According to r2SCAN+rVV10, orthorhombic Rb₂CuCrS₄ (Fddd, No. 70) has an average Rb Bader charge of 0.83 e, an average Cu Bader charge of 0.55 e, an average Cr Bader charge of 1.32 e and an average S Bader charge of -0.88 e. At the r2SCAN level, rhombohedral RbGdO₂ (R3̄m, No. 166) shows an average Rb Bader charge of 0.80 e, an average Gd Bader charge of 2.08 e and an average O Bader charge of -1.44 e. According to r2SCAN, monoclinic VMo₂Cr₆ (C2/m, No. 12) has an average V Bader charge of 0.59 e, an average Mo Bader charge of -0.53 e and an average Cr Bader charge of 0.08 e. At the r2SCAN level, monoclinic SrCaSiS₄ (P2₁/m, No. 11) shows an average Sr Bader charge of 1.59 e, an average Ca Bader charge of 1.55 e, an average Si Bader charge of 2.72 e and an average S Bader charge of -1.47 e. According to r2SCAN, monoclinic ReN₂ (P2₁/c, No. 14) has an average Re Bader charge of 1.98 e and an average N Bader charge of -0.99 e. According to r2SCAN, orthorhombic Ti₂Co₂Ga (Immm, No. 71) has an average Ti Bader charge of 1.32 e, an average Co Bader charge of -1.17 e and an average Ga Bader charge of -0.29 e. At the r2SCAN level, monoclinic MgGa₆Al₂ (C2/c, No. 15) shows an average Mg Bader charge of 1.54 e, an average Ga Bader charge of -0.58 e and an average Al Bader charge of 0.97 e. According to r2SCAN, rhombohedral Sr₃ScIrO₆ (R3̄c, No. 167) has an average Sr Bader charge of 1.58 e, an average Sc Bader charge of 1.99 e, an average Ir Bader charge of 1.25 e and an average O Bader charge of -1.33 e. According to r2SCAN, monoclinic Ca₂Pd₂Au (C2/c, No. 15) has an average Ca Bader charge of 1.38 e, an average Pd Bader charge of -0.88 e and an average Au Bader charge of -1.00 e. At the r2SCAN level, triclinic KC₃O₅N₄H (P1̄, No. 2) shows an average K Bader charge of 0.90 e, an average C Bader charge of 1.10 e, an average O Bader charge of -0.60 e, an average N Bader charge of -0.35 e and an average H Bader charge of 0.19 e. At the r2SCAN+rVV10 level, monoclinic CsCuCrTe₂Se (P2₁/m, No. 11) shows an average Cs Bader charge of 0.77 e, an average Cu Bader charge of 0.25 e, an average Cr Bader charge of 1.10 e, an average Te Bader charge of -0.58 e and an average Se Bader charge of -0.95 e. At the r2SCAN+U level, Li3Ni5OF11 (P1) shows an average Li Bader charge of 0.92 e, an average Ni Bader charge of 1.45 e, an average O Bader charge of -1.26 e and an average F Bader charge of -0.79 e. At the r2SCAN level, orthorhombic Ag₂GeSbS₄ (Pmn2₁, No. 31) shows an average Ag Bader charge of 0.45 e, an average Ge Bader charge of 1.36 e, an average Sb Bader charge of 0.92 e and an average S Bader charge of -0.80 e. According to r2SCAN, cubic Rh₇Bi (Fm3̄m, No. 225) has an average Rh Bader charge of -0.11 e and an average Bi Bader charge of 0.80 e. According to r2SCAN, cubic Ti₂MoZn (Fm3̄m, No. 225) has an average Ti Bader charge of 1.17 e, an average Mo Bader charge of -1.42 e and an average Zn Bader charge of -0.93 e. At the r2SCAN level, tetragonal Rh₄Pt₄Sb (I4/mmm, No. 139) shows an average Rh Bader charge of 0.03 e, an average Pt Bader charge of -0.27 e and an average Sb Bader charge of 0.97 e.